First-principles data

When TiPN3 [Cmc21] is calculated with DFT (r2SCAN), the theoretical density is 3.58 g/cc and the atomization energy per atom is 5.40 eV/atom.
We ran a calculation of effective masses (r2SCAN on HSE06's structure, without spin-orbit coupling) on Ag4SeS [P21/m] and found that its smallest principal effective mass of holes is 0.29 m₀, its hole effective mass in the heaviest direction is 1.73 m₀, its splitting between the top two valence bands at the VBM is 0.40 eV, its smallest vertical gap to the next band up among states near the conduction band edge is 0.21 eV, its minimum splitting between the top two valence bands near the VBM is 0.19 eV and its direction-averaged effective mass of electrons or holes, whichever is heavier (r2SCAN) is 0.62 m₀.
We ran DFT (r2SCAN) on Sn(NH3)2Br2 [C2] and found that its total magnetic moment per atom is 0.00 μ_B/atom.
We ran r2SCAN+D4 on Y2CI2 [P-3m1] and found that its mean atomic volume is 27.3 Å3/atom.
When Li3MoF6 [R3] is calculated with harmonic phonons (r2SCAN+U, with PBEsol+U's Born charges), the lowest q = 0 optical phonon wavenumber at the r2SCAN+U level (negative for an unstable mode) is 144 cm⁻¹, the r2SCAN+U maximum zone-center phonon frequency without the nonanalytic correction is 518 cm⁻¹, the lowest vibrational frequency among modes that double the unit cell (r2SCAN with Hubbard U, negative for an unstable mode) is 63 cm⁻¹, the wavenumber of the largest imaginary mode at the r²SCAN+U level (written as negative, 0 if absent) is 0 cm⁻¹, the phonon ω_max (r2SCAN+U) is 614 cm⁻¹ and the average phonon frequency (r2SCAN+U) is 300 cm⁻¹.
We ran r2SCAN+rVV10 on KSbCl6 [R-3m] and found that its mean atomic volume is 27.8 Å3/atom.
We ran r2SCAN+D4 on WS2 [R-3m] and found that its total magnetic moment per atom is 0.00 μ_B/atom.
We ran PBEsol with the coupling to phonons on Cr3Si-type PtMo3 and found that its electronic heat capacity coefficient γ_el is 18.81 mJ/(mol K²).
We ran an independent-particle absorption spectrum (PBEsol, shifted to HSE06's gap) on VCs2OF5 [I4mm] (gap: HSE06, wavelength: 589, thickness: 500) and found that its computed blueshift of the optical absorption onset from the electronic band gap is 0.89 eV, its difference in optical absorption threshold between polarizations is 0.04 eV, its α(589 nm) is 0.00 per μm, its theoretical maximum solar cell efficiency for a film 500 nm thick is 0.0 %, its refractive index n (λ = 589 nm) is 1.66 and its Δn(589 nm) is 0.130.
We ran DFT (r2SCAN) on PtK2Br6 [I4/m] and found that its computed smallest direct band-gap energy E_g,dir is 1.68 eV.
We ran r2SCAN+rVV10 on TiNa2O3 [C2/c] and found that its atomization energy per atom is 5.29 eV/atom.
We ran r2SCAN, harmonic on half-Heusler TaFeSb [F-43m] (element: Sb) and found that its r2SCAN rms vibrational amplitude of Sb per Cartesian direction at 298 K is 0.057 angstrom.